When a defect pair of a Cl dopant on a C site and antisite C on the Si sublattice in 4H-SiC [P6_3mc] (4H, q = +3, Cs symmetry) is calculated with r²SCAN, the average distance between the defect C atom and 3 neighboring C atoms is 1.530 angstrom and the total spin magnetic moment is 0 Bohr magnetons.